[collision-limit rate theory on ωB97M-V//ωB97X-D3(BJ)] vapor-phase conversion of YCl3 and AlH(CH3)2 into YHCl2 and Al(CH3)2Cl by exchange of ligands (remark: not checked against measurements; no saddle was found, and the real rate may be far lower; the pair may be trapped as a complex): log10 of an upper bound on the high-pressure-limit rate coefficient in cm³ molecule⁻¹ s⁻¹ at 100 °C = -16.6, log10 of an upper bound on the high-pressure-limit rate coefficient in cm³ molecule⁻¹ s⁻¹ at 200 °C = -14.9, log10 of an upper bound on the high-pressure-limit rate coefficient in cm³ molecule⁻¹ s⁻¹ at 300 °C = -13.7, log10 of an upper bound on the high-pressure-limit rate coefficient in cm³ molecule⁻¹ s⁻¹ at 400 °C = -12.9
[collision-limit rate theory on r²SCAN-D4//ωB97X-D3(BJ)] the gas-phase ligand exchange WH2Cl3 + BH3 → WH3Cl2 + BH2Cl (remark: not checked against measurements; no saddle was found, and the real rate may be far lower; a structure keeps a stray imaginary mode; strong spin-orbit coupling is left out): log10 of an upper bound on the high-pressure-limit rate coefficient in cm³ molecule⁻¹ s⁻¹ at 100 °C = -10.4, log10 of an upper bound on the high-pressure-limit rate coefficient in cm³ molecule⁻¹ s⁻¹ at 200 °C = -10.1, log10 of an upper bound on the high-pressure-limit rate coefficient in cm³ molecule⁻¹ s⁻¹ at 300 °C = -9.8, log10 of an upper bound on the high-pressure-limit rate coefficient in cm³ molecule⁻¹ s⁻¹ at 400 °C = -9.7